We ran r²SCAN+rVV10 on the short-circuited CoSi2/o-Hf0.5Zr0.5O2/CoSi2 heterostructure (polar Pca2_1 phase, Si-terminated electrodes, all layers (001)-oriented) (8 cation planes thick, ordered alloy, fluorite-type CoSi2 strained to fit the film, abrupt single-domain model, polarization counted from cubic fluorite, with 1/2 H added for each outermost cation at its top interface, polarized away from the top interface, planes counted from the interface that the polarization points away from) (remark: not checked against measurements; the electrode is strained by up to 5.1%) and found that its mean cation Bader charge in cation plane 1 is 2.59 e, its mean cation Bader charge in cation plane 2 is 2.67 e, its mean cation Bader charge in cation plane 3 is 2.67 e, its mean cation Bader charge in cation plane 4 is 2.67 e, its mean cation Bader charge in cation plane 5 is 2.67 e and its mean cation Bader charge in cation plane 6 is 2.67 e.
When a wurtzite Al0.67Sc0.33N(0001) film sandwiched between two Mo(110) electrodes under short-circuit boundary conditions (8 cation planes thick, ordered alloy with zigzag chains of the rarer cation, bcc Mo strained to fit the film, abrupt single-domain model, with 1/3 H added for each outermost cation at its top interface, polarized away from the top interface, planes counted from the interface that the polarization points away from) is calculated with r²SCAN+rVV10 (remark: not checked against measurements), the mean cation Bader charge in cation plane 1 is 2.19 e, the mean cation Bader charge in cation plane 2 is 2.22 e, the mean cation Bader charge in cation plane 3 is 2.23 e, the mean cation Bader charge in cation plane 4 is 2.22 e, the mean cation Bader charge in cation plane 5 is 2.22 e and the mean cation Bader charge in cation plane 6 is 2.22 e.
When a shorted FeCAP made of (111)-oriented Pca21 Hf0.5Zr0.5O2 and Ru(0001) electrodes (6 cation planes thick, ordered alloy, hcp Ru strained to fit the film, single domain, polarization counted from cubic fluorite, with Ga in place of all the outermost cations and 1/2 O removed for each outermost cation at its top interface, polarized toward the top interface, planes counted from the interface that the polarization points away from) is calculated with r²SCAN+rVV10 (remark: not checked against measurements; an interface reacted), the mean cation Bader charge in cation plane 1 is 2.58 e, the mean cation Bader charge in cation plane 2 is 2.67 e, the mean cation Bader charge in cation plane 3 is 2.68 e, the mean cation Bader charge in cation plane 4 is 2.68 e, the mean cation Bader charge in cation plane 5 is 2.67 e and the mean cation Bader charge in cation plane 6 is 1.51 e.
We ran r²SCAN+rVV10 on a short-circuited Ru(0001)/wurtzite Al0.67Sc0.33N(0001)/Ru(0001) capacitor (8 cation planes thick, ordered alloy with zigzag chains of the rarer cation, hcp Ru strained to fit the film, abrupt single-domain model, with 2/3 N added for each outermost cation at its top interface, polarized toward the top interface, planes counted from the interface that the polarization points away from) (remark: not checked against measurements) and found that its mean cation Bader charge in cation plane 1 is 2.20 e, its mean cation Bader charge in cation plane 2 is 2.23 e, its mean cation Bader charge in cation plane 3 is 2.23 e, its mean cation Bader charge in cation plane 4 is 2.23 e, its mean cation Bader charge in cation plane 5 is 2.23 e and its mean cation Bader charge in cation plane 6 is 2.22 e.
We ran r²SCAN+rVV10 on a ferroelectric o-phase (Pca21) Hf0.5Zr0.5O2 (001) layer between two grounded Ti-terminated TiN (111) contacts (8 cation planes thick, ordered alloy, rock-salt TiN strained to fit the film, abrupt single-domain model, polarization counted from cubic fluorite, with Ta in place of the metal of the electrode's first plane at its top interface, polarized toward the top interface, planes counted from the interface that the polarization points away from) (remark: not checked against measurements) and found that its mean cation Bader charge in cation plane 1 is 2.22 e, its mean cation Bader charge in cation plane 2 is 2.67 e, its mean cation Bader charge in cation plane 3 is 2.67 e, its mean cation Bader charge in cation plane 4 is 2.67 e, its mean cation Bader charge in cation plane 5 is 2.67 e and its mean cation Bader charge in cation plane 6 is 2.67 e.
We ran r²SCAN+rVV10 on a short-circuited Re(0001)/wurtzite Ga0.67Sc0.33N(0001)/Re(0001) capacitor (8 cation planes, ordered zigzag-chain alloy, hcp Re strained to match the film, single-domain, plane count beginning at the interface the polarization points away from) (remark: not checked against measurements; an interface reacted) and found that its mean cation Bader charge in cation plane 1 is 1.34 e, its mean cation Bader charge in cation plane 2 is 1.70 e, its mean cation Bader charge in cation plane 3 is 1.70 e, its mean cation Bader charge in cation plane 4 is 1.70 e, its mean cation Bader charge in cation plane 5 is 1.70 e and its mean cation Bader charge in cation plane 6 is 1.70 e.
When a shorted capacitor of wurtzite Al0.67Sc0.33N (0001) on Mo(110) and under Ru(0001) (8 cation planes thick, ordered alloy with zigzag chains of the rarer cation, bcc Mo and hcp Ru strained to fit the film, abrupt single-domain model, polarized toward the top interface, planes counted from the interface that the polarization points away from) is calculated with r²SCAN+rVV10 (remark: not checked against measurements), the mean cation Bader charge in cation plane 1 is 2.18 e, the mean cation Bader charge in cation plane 2 is 2.23 e, the mean cation Bader charge in cation plane 3 is 2.23 e, the mean cation Bader charge in cation plane 4 is 2.22 e, the mean cation Bader charge in cation plane 5 is 2.23 e and the mean cation Bader charge in cation plane 6 is 2.23 e.
When a short-circuited capacitor of monoclinic P21/c HfO2 (001) between O-terminated RuO2(100) electrodes (8 cation planes thick, clamped to the polar phase's lattice, twofold axis a along the polar phase's long axis, rutile RuO2 strained to fit the film, single domain, planes counted from an interface, mean of both sides) is calculated with r²SCAN+rVV10 (remark: not checked against measurements; an electrode reconstructed; an interface reacted), the mean cation Bader charge in cation plane 1 is 2.62 e, the mean cation Bader charge in cation plane 2 is 2.64 e, the mean cation Bader charge in cation plane 3 is 2.64 e and the mean cation Bader charge in cation plane 4 is 2.64 e.